DFT results

[DFT (r2SCAN)] amorphous Ga-Zn oxide (Ga:Zn = 1:1), Ga atom (neighbours O at 1.83, 1.83, 1.85 and 1.87 Å; nearest metal Ga at 2.77 Å; 4.59 Å from the defect) at an O vacancy (charge +1; the missing O was bonded to 2 Ga and 1 Zn; nearest metals Ga at 1.8 Å, Zn at 2.0 Å, Ga at 2.7 Å, Ga at 3.5 Å and Ga at 3.6 Å) (remark: a learned potential made the glass; this form is never the stable one in HSE06): spin-up minus spin-down s-electron count in the atomic PAW sphere = 0.001 electrons, on-site p spin magnetisation within the PAW radius = 0.001 electrons, nd↑ − nd↓ in the atom's PAW sphere = 0.000 electrons
[B2GP-PLYP-D3(BJ)//ωB97X-D3(BJ)] gas-phase dissociative electron attachment e⁻ + HfCp2Br2 → HfCp2Br⁻ + Br (remark: not checked against measurements): 0 K thermochemical threshold energy = 3.55 eV
[ωB97M-V/SMD//B3LYP-D4] first transition state in the aqueous cleavage of the Si-H bond of Si(OH)F2-H by water, 3 further explicit waters, in pure water, associative path; at this point: Si-O forms: Si(central)–H(leaving) Wiberg index = 0.84, IAO charge on the central Si atom = 1.76 e, leaving H atom charge (IAO) = -0.23 e, Wiberg bond index (WBI) for the incipient Si–O bond = 0.22
[harmonic transition-state theory on optB88-vdW//rev-vdW-DF2] elementary reaction NH3* + Br* → NH2* + HBr* on ε-TaN(10-11) with N termination (remark: the same calculation in rev-vdW-DF2 missed its lab check on barriers; probably too high; only an estimate, as no saddle converged): log10 of the forward rate coefficient in s⁻¹ per surface site at 200 °C, for unit coverages of the reactants = -5.7, log10 of the forward rate coefficient in s⁻¹ per surface site at 300 °C, for unit coverages of the reactants = -2.2, log10 of the forward rate coefficient in s⁻¹ per surface site at 400 °C, for unit coverages of the reactants = 0.2, log10(k_rev/s⁻¹) at 300 °C, per site at unit coverages = 10.1
[CCSD(T)//PBE0-D3(BJ)] gas-phase reaction ZrCp2(OEt)2 → ZrCp2(OEt) + OEt (remark: not checked against measurements): BDE at 298 K = 403.1 kJ/mol
[r²SCAN+rVV10] antipolar orthorhombic (Pbca) ZrO2 with Er on 18.8% of the cation sites and compensating vacancies on 4.69% of the O sites, stress-free, one quasi-random Zr26Er6O61 cell (remark: the antipolar phase is strongly distorted; a more distorted form of the stress-free antipolar phase is lower): V/N_cation = 34.49 Å3
[DFT (r2SCAN)] a-InGaZnO (In:Ga:Zn = 5:1:6), O atom (neighbours Zn at 1.92 Å (which has 4 O), Zn at 1.94 Å (4 O), In at 2.20 Å (4 O), In at 2.30 Å (6 O); 2.79 Å from the defect) at an O vacancy (charge +1; the missing O was bonded to 1 In, 1 Ga and 2 Zn; nearest metals Ga at 1.9 Å, In at 2.0 Å, Zn at 2.0 Å, Zn at 2.8 Å and Zn at 2.9 Å) (remark: a learned potential made the glass; it may ionize in a larger cell; this form is never the stable one in HSE06): spin-up minus spin-down s-electron count in the atomic PAW sphere = 0.004 electrons, on-site p spin magnetisation within the PAW radius = 0.040 electrons
[DD-r²SCAN] monoclinic HfO2, Rh replacing Hf, spin state with total moment 2 μB for defect charge +1 and 1 μB for defect charge 0 (remark: the spin is unsure): mass-weighted displacement ΔQ between charge states +1 and 0 = 2.82 amu^½ Å, maximum displacement of any atom between the q = +1 and q = 0 geometries = 0.19 Å
[r²SCAN+rVV10 on rescaled rev-vdW-DF2 geometries] In in place of one Si atom 0.6 Å below the Ni-terminated δ-Ni2Si(100) surface, axes b < a < c, In relaxes off the site (remark: the same calculation in rev-vdW-DF2 missed its lab check on pure metals; the clean slab may be magnetic; run without spin, though it may be magnetic): formation energy of substitutional In at the Si site relative to InH3(g) − 3/2 H2(g) and Si(s) = -1.03 eV
[DFT (r2SCAN)] InGaZnO4 in a low-density amorphous state at 5.53 g/cm³, O atom (bonded to 1 In and 2 Zn; 3.33 Å from the defect) at interstitial H (charge -1; as H on metal; nearest metals Ga at 1.7 Å, Zn at 1.8 Å, Zn at 2.1 Å, Zn at 3.3 Å and Ga at 3.7 Å) (remark: such values missed their lab check; a learned potential made the glass; usually not the lowest form at this charge; includes a lasting rearrangement of the glass): ¹⁷O QCC (C_Q) = 4.24 MHz, EFG asymmetry parameter η = 0.50
[LAK on r²SCAN geometries] amorphous In-Zn-O with In:Zn = 1:1, In atom (with a share of the trapped electrons; neighbours O at 2.09, 2.10, 2.14 and 2.19 Å; nearest metal In at 2.95 Å; 3.92 Å from the defect) at interstitial H (charge -1; as a hydroxyl; nearest metals In at 2.6 Å, In at 2.6 Å, Zn at 2.7 Å, In at 2.7 Å and In at 2.9 Å) (remark: such values missed their lab check, which had only other elements; a learned potential made the glass; it may ionize in a larger cell; metals trap two of the electrons, and in HSE06 such forms are almost never as stable as charge +1): quadrupole coupling constant C_Q of ¹¹⁵In = 258 MHz, EFG asymmetry parameter η = 0.77
[RPBE//rev-vdW-DF2] Rh2Si in Pnma, (101) surface, outer planes as cut: Rh/Rh/Rh/Si at depths of 0.0/0.2/0.4/0.7 Å, number 1 by rising energy of 2 such terminations, which differ deeper down, axes: 5.5 × 3.9 × 7.4 Å (remark: not checked against measurements): γ_surf (at mid-range chemical potentials) = 2.11 J/m^2
[DFT (r2SCAN)] cubic TiN in No. 225, vacancy-assisted Al migration, Ti-site substitutional–vacancy pair, vacancy also on the Ti site (remark: this method missed its lab check): diffusion activation energy at constant vacancy concentration = 3.68 eV
[r²SCAN+rVV10] Ag adatom on free-standing O-doped 1H-MoSe2 monolayer (one upper-face Se replaced by O), at its adsorption site for approach from above (remark: this method missed its lab check): h above the central plane of the sheet = 3.29 Å
[harmonic transition-state theory on rev-vdW-DF2] the reaction cyclo[C(C(CH2)(CH3))CHCHC(CH3)CHCH]* → cyclo[C(C(CH)(CH3))CHCHC(CH3)CHCH]* + H* on Ru(10-11) (remark: this method missed its lab check on barriers): log10 of the forward rate coefficient in s⁻¹ at 200 °C = 9.9, log10 of the forward rate coefficient in s⁻¹ at 300 °C = 10.5, log10 of the forward rate coefficient in s⁻¹ at 400 °C = 10.9, log10(k_rev/s⁻¹) at 300 °C, per site at unit coverages = 7.4, log10 of the reactive sticking probability at 300 °C = 0.0
[r²SCAN on r²SCAN+rVV10 geometries] vacuum-separated Hf0.5Zr0.5O2 (010) slab containing 6 cation layers and constructed from the monoclinic structure (space group P21/c), alternating Hf/Zr layers, coverage of 2 HF per 27 Å² surface cell on each side (remark: not checked against measurements): γ_surf (mean of both faces, relative to the crystal and free HF at 0 K) = -0.95 J/m^2, ΔE vs. bulk m-phase (P21/c) and free HF at 0 K = -262.1 meV per cation, mean HF uptake energy per molecule, relative to the adsorbate-free film (negative if downhill) = -2.000 eV